First-principles data

r2SCAN predicts that Te at the C position in β-silicon carbide (charge +1, 1 unpaired electron) has a nearest-neighbor Te–Si distance (4 Si atoms) of 2.36 Å and a Te–Si stretching force constant for the 4 nearest Si neighbors of 13.7 eV/Å².